amorphous In-Ga-O with In:Ga = 1:5, In atom (neighbours O at 2.07, 2.08, 2.13, 2.15 and 2.15 Å; nearest metal Ga at 2.93 Å; 3.0 Å from the defect) at an O vacancy (charge +2; the missing O was bonded to 2 In and 2 Ga; nearest metals Ga at 2.0 Å, In at 2.4 Å, In at 3.0 Å, Ga at 3.1 Å and In at 3.3 Å) by r²SCAN (remark: such values missed their lab check, which had only other elements; a learned potential made the glass; includes a lasting rearrangement of the glass) → ¹¹⁵In quadrupolar coupling constant C_Q 372 MHz, EFG asymmetry parameter η 0.18